An O atom (bonded to 1 In, 1 Ga and 1 Zn; 3.04 Å from the defect) at an O vacancy (charge +2; the missing O was bonded to 1 Ga and 3 Zn; nearest metals Zn at 2.2 Å, Zn at 2.4 Å, Ga at 2.7 Å, Zn at 2.9 Å and In at 3.5 Å) in amorphous InGaZnO_x (In/Ga/Zn molar ratio 1/2/1) was studied in r2SCAN (remark: not checked against measurements; a learned potential made the glass; without the cell's charged background, about 0.2 eV higher per unit of positive charge; with the core hole its sign may differ), where its O 1s binding energy shift without final-state effects, relative to the O average in the defect-free film equals 0.02 eV and its O 1s binding energy shift without final-state effects, relative to the same atom in the absence of the defect equals -0.12 eV.
An O atom (bonded to 2 In and 1 Ga; 3.74 Å from the defect) at interstitial H (charge -1; as H on metal; nearest metals In at 1.9 Å, In at 1.9 Å, Zn at 3.0 Å, Ga at 3.3 Å and In at 3.4 Å) in amorphous In-Ga-Zn oxide (In:Ga:Zn = 2:2:1) was studied in r2SCAN (remark: not checked against measurements; a learned potential made the glass; usually not the lowest form at this charge; without the cell's charged background, about 0.2 eV higher per unit of positive charge; with the core hole its sign may differ), where its O 1s binding energy shift without final-state effects, relative to the O average in the defect-free film equals -0.26 eV and its O 1s binding energy shift without final-state effects, relative to the same atom in the absence of the defect equals -0.05 eV.
An O atom (bonded to 1 In, 1 Ga and 1 Zn; 3.65 Å from the defect) at an O vacancy (charge +2; the missing O was bonded to 2 Ga and 1 Zn; nearest metals Zn at 2.8 Å, Ga at 3.0 Å, Ga at 3.1 Å, Ga at 3.1 Å and Zn at 3.1 Å) in underdense amorphous InGaZnO4 of density 5.24 g/cm³ was studied in r2SCAN (remark: not checked against measurements; a learned potential made the glass; includes a lasting rearrangement of the glass; without the cell's charged background, about 0.2 eV higher per unit of positive charge; with the core hole its sign may differ), where its O 1s binding energy shift without final-state effects, relative to the O average in the defect-free film equals 0.66 eV and its O 1s binding energy shift without final-state effects, relative to the same atom in the absence of the defect equals -0.10 eV.
An O atom (bonded to 2 In, 1 Ga and 1 Zn; 2.76 Å from the defect) at an O vacancy (charge 0; the missing O was bonded to 2 Ga and 1 Zn; nearest metals Ga at 1.4 Å, Ga at 1.7 Å, Zn at 2.0 Å, Zn at 3.0 Å and In at 3.2 Å) in amorphous In-Ga-Zn oxide (In:Ga:Zn = 2:1:2) was studied in r2SCAN (remark: not checked against measurements; a learned potential made the glass; with the core hole its sign may differ), where its O 1s binding energy shift without final-state effects, relative to the O average in the defect-free film equals 0.15 eV and its O 1s binding energy shift without final-state effects, relative to the same atom in the absence of the defect equals -0.10 eV.
An O atom (bonded to 1 In, 1 Ga and 1 Zn; 2.88 Å from the defect) at an O vacancy (charge +2; the missing O was bonded to 1 In, 1 Ga and 2 Zn; nearest metals Zn at 2.3 Å, In at 2.7 Å, Zn at 2.7 Å, Ga at 2.9 Å and Ga at 3.3 Å) in amorphous InGaZnO_x (In/Ga/Zn molar ratio 3/1/2) was studied in r2SCAN (remark: not checked against measurements; a learned potential made the glass; without the cell's charged background, about 0.2 eV higher per unit of positive charge; with the core hole its sign may differ), where its O 1s binding energy shift without final-state effects, relative to the O average in the defect-free film equals 0.40 eV and its O 1s binding energy shift without final-state effects, relative to the same atom in the absence of the defect equals 0.25 eV.
Within r2SCAN, an O atom (bonded to 4 In; 2.79 Å from the defect) at an O vacancy holding one H (charge -1; as H on metal; the missing O was bonded to 2 In and 1 Ga; nearest metals Ga at 2.0 Å, In at 2.7 Å, In at 3.0 Å, In at 3.1 Å and In at 3.4 Å) in amorphous InGaZnO_x (In/Ga/Zn molar ratio 10/1/1) (remark: not checked against measurements; a learned potential made the glass; it may ionize in a larger cell; metals trap two of the electrons, and in HSE06 such forms are almost never as stable as charge +1; includes a lasting rearrangement of the glass; without the cell's charged background, about 0.2 eV higher per unit of positive charge; with the core hole its sign may differ) is found to have an O 1s binding energy shift without final-state effects, relative to the O average in the defect-free film of 1.08 eV and an O 1s binding energy shift without final-state effects, relative to the same atom in the absence of the defect of 0.63 eV.
Within r2SCAN, an O atom (bonded to 1 In and 2 Zn; to 1 In and 3 Zn without the defect; 3.49 Å from the defect) at an O vacancy (charge 0; the missing O was bonded to 1 In and 4 Zn; nearest metals Zn at 1.7 Å, Zn at 1.7 Å, In at 2.3 Å, Zn at 2.3 Å and Zn at 2.4 Å) in amorphous In-Zn oxide (In:Zn = 1:5) (remark: not checked against measurements; a learned potential made the glass; it may ionize in a larger cell; with the core hole its sign may differ) is found to have an O 1s binding energy shift without final-state effects, relative to the O average in the defect-free film of 0.02 eV and an O 1s binding energy shift without final-state effects, relative to the same atom in the absence of the defect of 0.03 eV.
Within r2SCAN, an O atom (bonded to 3 In and 1 Zn; 3.25 Å from the defect) at an O vacancy holding one H (charge -1; as H on metal; the missing O was bonded to 4 In; nearest metals In at 1.9 Å, In at 2.4 Å, In at 2.7 Å, In at 2.9 Å and In at 3.5 Å) in amorphous In-Ga-Zn oxide (In:Ga:Zn = 2:1:1) (remark: not checked against measurements; a learned potential made the glass; it may ionize in a larger cell; metals trap two of the electrons, and in HSE06 such forms are almost never as stable as charge +1; without the cell's charged background, about 0.2 eV higher per unit of positive charge; with the core hole its sign may differ) is found to have an O 1s binding energy shift without final-state effects, relative to the O average in the defect-free film of 0.31 eV and an O 1s binding energy shift without final-state effects, relative to the same atom in the absence of the defect of 0.05 eV.
Within r2SCAN, an O atom (bonded to 1 Ga and 3 Zn; 3.19 Å from the defect) at interstitial H (charge +1; as a hydroxyl; nearest metals Zn at 2.5 Å, Zn at 2.7 Å, Zn at 2.8 Å, Ga at 2.8 Å and Ga at 3.1 Å) in amorphous Ga-Zn-O with Ga:Zn = 1:2 (remark: not checked against measurements; a learned potential made the glass; includes a lasting rearrangement of the glass; without the cell's charged background, about 0.2 eV higher per unit of positive charge; with the core hole its sign may differ) is found to have an O 1s binding energy shift without final-state effects, relative to the O average in the defect-free film of -0.11 eV and an O 1s binding energy shift without final-state effects, relative to the same atom in the absence of the defect of -0.01 eV.
An O atom (bonded to 3 Ga; 3.59 Å from the defect) at an O vacancy holding one H (charge +1; as H on metal; the missing O was bonded to 3 Ga; nearest metals Ga at 1.8 Å, Ga at 2.0 Å, Ga at 2.0 Å, Zn at 3.2 Å and Ga at 3.4 Å) in amorphous Ga-Zn oxide (Ga:Zn = 5:1) was studied in r2SCAN (remark: not checked against measurements; a learned potential made the glass; includes a lasting rearrangement of the glass; without the cell's charged background, about 0.2 eV higher per unit of positive charge; with the core hole its sign may differ), where its O 1s binding energy shift without final-state effects, relative to the O average in the defect-free film equals 0.82 eV and its O 1s binding energy shift without final-state effects, relative to the same atom in the absence of the defect equals 0.54 eV.
An O atom (bonded to 3 In and 1 Zn; 3.01 Å from the defect) at an O vacancy (charge 0; the missing O was bonded to 3 In; nearest metals In at 1.9 Å, In at 2.5 Å, In at 2.5 Å, In at 3.1 Å and In at 3.3 Å) in amorphous In-Zn oxide (In:Zn = 5:1) was studied in r2SCAN (remark: not checked against measurements; a learned potential made the glass; it may ionize in a larger cell; with the core hole its sign may differ), where its O 1s binding energy shift without final-state effects, relative to the O average in the defect-free film equals 0.47 eV and its O 1s binding energy shift without final-state effects, relative to the same atom in the absence of the defect equals 0.14 eV.
Within r2SCAN, an O atom (bonded to 2 In and 1 Ga; 3.22 Å from the defect) at interstitial H (charge -1; as H on metal; nearest metals In at 1.9 Å, In at 2.0 Å, In at 2.4 Å, Ga at 2.7 Å and Ga at 3.2 Å) in amorphous In-Ga-O with In:Ga = 2:1 (remark: not checked against measurements; a learned potential made the glass; usually not the lowest form at this charge; without the cell's charged background, about 0.2 eV higher per unit of positive charge; with the core hole its sign may differ) is found to have an O 1s binding energy shift without final-state effects, relative to the O average in the defect-free film of -0.54 eV and an O 1s binding energy shift without final-state effects, relative to the same atom in the absence of the defect of 0.09 eV.